Computed values

Crystal & Symmetry & System & Functional & ΔEf [eV per atom] \\
\hline
SnGe3Se4 & Pm & - & PET-OMat-S (machine-learned potential) & -0.27 \\
Gd2LaYO6 & P3m1, trigonal & 2 + 2 superlattice & SevenNet-l3i5 (machine-learned potential) & -3.44 \\